crystal  system  functional  remark  relative energy with respect to AbbA BccB stacking [meV per unit cell]
bilayer of GaSe-type Ga2SeTe (Se-Ga-Ga-Te from the bottom) in AbbA CaaC stacking  stacking listed bottom to top, anions in uppercase  HSE06-D3(BJ) on r2SCAN+rVV10 geometries  not checked against measurements; sensitive to the layer spacing, which this method didn't relax  8.45